Computed values

According to r2SCAN+rVV10, a ferroelectric o-phase (Pca21) Hf<sub>0.5</sub>Zr<sub>0.5</sub>O<sub>2</sub> (111) layer between two grounded Ru (0001) contacts (6 cation planes thick, ordered alloy, hcp Ru strained to fit the film, abrupt single-domain model, polarization counted from cubic fluorite, with Sr in place of all the outermost cations and 1 O removed for each outermost cation at its top interface, polarized toward the top interface) (remark: not checked against measurements) has an out-of-plane polarization in the film's middle as a share of the bulk's of 102 %.
According to DD-PBE0 on HSE06 geometries, a silicon antisite on the carbon site paired with magnesium substituting for silicon (SiC–MgSi) in 4H-SiC [P6<sub>3</sub>mc] (4H polytype, charge +1, spin 1/2, on the hexagonal site of Si and the quasi-cubic site of C, about Cs symmetry, nucleus: Si with 3 C at 1.87 to 1.90 Å and 1 Si at 2.30 Å, 2.3 Å from the atom with the most spin) (remark: this charge is never the stable one; the isotropic part lacks core polarization) has an isotropic ²⁹Si hyperfine coupling a of 9.29 MHz and an axial ²⁹Si hyperfine coupling b (A∥ = a + 2b) of 0.41 MHz.
According to DD-PBE0 on HSE06 geometries, niobium substituting for zirconium paired with chlorine substituting for oxygen (NbZr–ClO) in monoclinic ZrO<sub>2</sub> [P2<sub>1</sub>/c] (Q = 0, S = 1, O site, CN 3, avg. d(O–Zr) = 2.09 Å, ~C1) has a net spin on all the Cl atoms of 0.05 electrons, a net spin on all the Nb atoms of 1.42 electrons, a net spin on all the O atoms of 0.40 electrons and a net spin on all the Zr atoms of 0.13 electrons.
According to transition-state theory with Eckart tunneling on r2SCAN-D4//ωB97X-D3(BJ), the gas-phase protolysis Hf(CH3O)4 + HI → Hf(CH3O)3I + CH3OH (remark: the same calculation in ωB97M-V missed its lab check on rates; overstated, as the saddle lies below the reactants) has a log10 of the rate constant in cm³ molecule⁻¹ s⁻¹ (100 °C, high-pressure limit) of -11.1, a log10 of the rate constant in cm³ molecule⁻¹ s⁻¹ (200 °C, high-pressure limit) of -11.5, a log10 of the rate constant in cm³ molecule⁻¹ s⁻¹ (300 °C, high-pressure limit) of -11.8 and a log10 of the rate constant in cm³ molecule⁻¹ s⁻¹ (400 °C, high-pressure limit) of -11.9.
At the harmonic transition-state theory on r2SCAN+rVV10//rev-vdW-DF2 level, the dissociation of adsorbed CH<sub>3</sub>CHC to adsorbed CH<sub>2</sub>CHC and H on Sc/Si-terminated ScSi(010) (unit cell with c < a < b) (remark: the same calculation in rev-vdW-DF2 missed its lab check on barriers) shows a log10 of the forward rate constant in s⁻¹ (200 °C) of 4.3, a log10 of the forward rate constant in s⁻¹ (300 °C) of 5.9, a log10 of the forward rate constant in s⁻¹ (400 °C) of 7.0 and a log10 of the backward rate constant in s⁻¹ (300 °C, per site at unit coverages) of 4.7.
At the DFT (r2SCAN) level, an In atom (bonded to 5 O; 3.81 Å from the defect) at interstitial H (charge -1; as a hydroxyl; nearest metals In at 2.6 Å, In at 2.6 Å, In at 2.7 Å, Ga at 3.1 Å and In at 3.1 Å) in a-InGaZnO (In:Ga:Zn = 4:1:1) (remark: such values missed their lab check, which had only other elements; a learned potential made the glass; metals trap two of the electrons, and in HSE06 such forms are almost never as stable as charge +1; includes a lasting rearrangement of the glass) shows a quadrupole coupling C_Q of ¹¹⁵In of 290 MHz and a field-gradient asymmetry η of 0.72.
According to HSE06 on r2SCAN geometries, an H atom (neighbours Ga at 1.59 Å (which has 3 O), Ga at 2.19 Å (4 O); nearest O at 2.46 and 2.58 Å) at an O vacancy holding one H (charge 0; as H on metal; the missing O was bonded to 3 Ga; nearest metals Ga at 1.9 Å, Ga at 2.1 Å, Ga at 2.1 Å, Ga at 3.1 Å and Ga at 3.6 Å) in non-crystalline Ga<sub>2</sub>O<sub>3</sub> (remark: a learned potential made the glass; this form is never the stable one in HSE06) has a net s spin on the atom (in its PAW sphere) of 0.001 electrons.
At the DFT (r2SCAN) level, O at an interstitial site in amorphous Ga-Zn oxide (Ga:Zn = 5:1 at. ratio) (q = -1, d(O–Ga) = 1.88, 1.97 Å, d(O–Zn) = 2.09 Å) (remark: a learned potential made the glass) shows a Bader charge of that O of -1.13 e.
At the DFT (r2SCAN) level, the Hf atom at the Cu/Ta<sub>2</sub>N coincidence interface with Cu(111) parallel to Ta-terminated trigonal Ta<sub>2</sub>N(0001) (one impurity atom per 0.72 nm², near-coincidence match of 13:9 surface cells, in-plane rotation 13.9°, misfit accommodated by straining Ta<sub>2</sub>N -1.2% and -1.2%) (remark: this method missed its lab check; an idealized interface, with no sites tried inside the Ta2N; the conductor would break within itself first) shows a Rice-Wang change in the work of separation per solute atom (negative if embrittling) (solute on the Ta2N fracture surface) of 0.43 eV and a change in the work of separation per area (solute on the Ta2N fracture surface) of 0.10 J/m².
According to HISS, rhenium substituting for tungsten (ReW) in 2H-WSe<sub>2</sub> (total magnetic moment 1 μB for q = 0 and 0 μB for q = -1) (remark: a lower electronic state was found; such values missed their lab check) has a relaxation energy (charge 0, from the geometry of charge -1) of 0.23 eV, a Huang Rhys factor (charge 0, from the geometry of charge -1) of 16, an effective phonon energy (charge 0, along the 0/-1 configuration coordinate) of 14 meV, a relaxation energy (charge -1, from the geometry of charge 0) of 0.23 eV, a Huang Rhys factor (charge -1, from the geometry of charge 0) of 14 and an effective phonon energy (charge -1, along the 0/-1 configuration coordinate) of 16 meV.
According to DFT (PBEsol), the band of the Si-N stretch of NH2 bonded to Hf and Si (2 modes per cell) at the reacting site after the step N-HfCl(NH2)2* + NH3 → N-Hf(NH2)3* + HCl (earlier: HfCl4 binds at N-H and loses Cl as HCl, then NH3 replaces the grafted group's Cl with NH2, releasing HCl (twice)) on β-Si<sub>3</sub>N<sub>4</sub>(0001) with surface densities of 6.0 nm⁻² for NH<sub>2</sub> and 6.0 nm⁻² for NH (simulation cell of 1.5 nm²) (remark: not checked against measurements; the product may have lower forms; less sure, as it couples to atoms that were held) has an infrared intensity (per cell, field normal to the surface) of 8.2 km/mol.
According to HISS, hafnium on the silicon site near the interface of o-Hf<sub>0.5</sub>Zr<sub>0.5</sub>O<sub>2</sub>(100) on a-SiO<sub>2</sub> (2.1 Å into the amorphous SiO2 from interface 2, at a site bonded to 4 O, Fermi level at the VBM of orthorhombic Hf0.5Zr0.5O2, against hcp Hf and Si) (remark: one site in one model; includes a wider rearrangement of the stack; its depth differs with its charge; a hybrid's energy for a metal is a doubtful reference; not checked against measurements) has a formation energy (charge +2) of -5.40 eV.
At the PBE0-D3(BJ)/SMD//B3LYP-D4 level, aqueous-phase scission of the hafnium–oxygen bond in Hf(OH)F<sub>2</sub>-OHf(OH)<sub>3</sub> (a molecular model for HfO<sub>2</sub>) by H<sub>3</sub>PO<sub>4</sub> (pathway with the entering group first bound to the metal, at 1 M etchant with 3 more explicit waters) (remark: this method missed its lab check; the change with temperature is unreliable; the metal has fewer neighbors than in many solids, so may react far more easily than its film; the metal may hold too few waters; ωB97M-V's barriers on metals are below measured ones; forms with a further bridge, which can be much lower, were left out) shows a log10 of the Eyring rate per bond in s⁻¹ (80 °C, 1 mol/L of etchant) of 5.3 and a log10 of the Eyring rate per bond in s⁻¹ (160 °C, 1 mol/L of etchant) of 6.2.
According to a mean-field microkinetic model on r2SCAN+rVV10//rev-vdW-DF2 (worse than guessing on published processes), thermal ALD of CuAl on Al/Cu-terminated η2-CuAl(001) (axes b < c < a) from Cu(hfac)2, then AlH(CH3)2 (doses: 10 Pa for 2 s then 100 Pa for 10 s, with 5 s purges, hfac: hexafluoroacetylacetonate) (remark: this model missed its lab check; the precursor already loosens a ligand as it lands; the model has no sink for the precursor's carbon, so any that stays limits growth; some by-products' volatility is assumed; saturation is unsure, as dense layers rebuild the surface; no growth of CuAl, with solid Al2O3 favoured; that may be false, as this functional puts deposition too far uphill; the co-reactant alone keeps depositing its own metal) has a net Al growth per cycle (100 °C) of 0.00 atoms/nm², a net Cu growth per cycle (100 °C) of 0.00 atoms/nm², a net Al growth per cycle (200 °C) of 0.00 atoms/nm² and a net Cu growth per cycle (200 °C) of 0.00 atoms/nm².
According to DFT (r2SCAN), AuSn [P6<sub>3</sub>/mmc] (NiAs-type crystal, [0001] tensile test, cell otherwise free to relax) has a transverse strain (perpendicular to the load and to [2-1-10], at 10% tensile strain) of -3.7 %.
According to DFT (r2SCAN), the CoAl (2 1 1) surface [Pm-3m] (Al atom 1.06 Å beneath the outermost atom of a relaxed 1×1 slab, Co–Al-terminated on both sides, thickness 16.1 Å, interlayer spacing 1.15 Å at the cleavage plane) has an outward displacement from the bulk site of 0.09 Å, a lateral displacement from the bulk site of 0.02 Å, a Bader charge of 1.84 e and a shortest Al-Co distance of 2.375 Å.
According to DD-PBE0 on HSE06 geometries, a vacancy of O next to a vacancy of Y in cubic Y2O3 [Ia-3] (charge 0, spin 1/2, on the Y site with 6 O at a mean 2.28 Å, about C1 symmetry) (remark: this charge is never the stable one) has a net spin on all the O atoms of 1.02 electrons and a net spin on all the Y atoms of -0.02 electrons.
At the RPBE ΔSCF on r2SCAN+rVV10 geometries level, an F atom (bonded to Mo, and to Al of the surface; one of 3 alike) of intact adsorbed MoF6 on pristine Al(111) (at a coverage of 0.91/nm²) (remark: its lab check passed, but had no case like this; at best metastable, as a reacted form is lower) shows a core-level F 1s binding energy (from the Fermi level, calibrated to one measured line) of 685.19 eV.
According to LAK on r2SCAN geometries, an O atom (bonded to 2 In and 1 Zn at 1.92 to 2.10 Å) in amorphous In-Ga-Zn oxide (In:Ga:Zn = 5:1:3) (defect-free, quenched sample 6) (remark: such values missed their lab check; a learned potential made the glass) has a quadrupole coupling C_Q of ¹⁷O of 3.72 MHz.
At the rev-vdW-DF2 level, the reaction SiH<sub>2</sub>I<sub>2</sub>* → SiH<sub>2</sub>I* + I* on Si-terminated NbSi<sub>2</sub>(10-12) precovered with 7.8 CH<sub>3</sub> per nm² (A = 1.53 nm²) (remark: this method missed its lab check on clean surfaces' barriers; the surface itself rearranges; an adsorbed state may be short-lived; it may split as it lands; the saddle has no imaginary mode on a rigid slab; the layer rearranges into a higher form than its reference, and a lower one may exist; may include a further rebuilding of the surface; an earlier saddle may be higher) shows an activation barrier from the adsorbed reactant of 0.86 eV.
According to PBEsol on HSE06 geometries, titanium substituting for aluminum paired with scandium substituting for aluminum (TiAl–ScAl) in wurtzite AlN (charge -1, spin 1, about Cs symmetry, nucleus: Ti with 4 N at 2.03 to 2.22 Å, part of the defect and with the most spin) (remark: transition-metal guests' couplings missed their lab check; much of the isotropic part may be the PAW potential's error; the orbital term is left out, and may be large) has an isotropic ⁴⁷Ti hyperfine coupling a of 16.1 MHz.
According to B3LYP-D4/C-PCM, the first transition state for Al–As bond cleavage in AlCl2(H2O)-AsH2 (AlAs cluster model) by H3PO4 in water (3 further explicit waters, etchant at 1 mol/L, a path on which the metal first binds the new group; at this point: H transfer) has a Al-As distance (bond to the leaving group) of 2.543 Å and a magnitude of the imaginary frequency of 983 cm-1.
According to RPBE, a 6-atom manganese nucleus on the clean ZrN(100) surface (unreacted adsorbed state) (remark: the same calculation in r2SCAN+rVV10 missed its lab check; the program warned about an electronic state) has an energy of the heaped or upright form less the flat-lying form of -1.11 eV.
According to DD-r2SCAN, B on Ge's site next to S on Ge's site in diamond-cubic Ge [Fd-3m] (net spin 0 μB at charge +1 and 1 μB at charge 0) has a transition level above valence band (+1/0) of 0.29 eV and a transition level below conduction band (+1/0) of 0.41 eV.